DFT results

dehydrated a-SiO₂ surface carrying free OH groups (1.4 per nm²) alongside strained, exposed Si atoms, surface Si atom (bonded to 3 O, and to O of the adsorbate; 1.0 Å below the adsorbate-free surface's top heavy atom) beside adsorbed atomic O, adsorption density 0.69 nm⁻² by r2SCAN+rVV10 (remark: one small patch, and a learned potential made the glass; the surface is metastable, as it has a lower form; a bond of the surface opens) => shortest bond length Si-O 1.63 Å, longest bond length Si-O 1.64 Å, bond length Si-O (to the adsorbate) 1.67 Å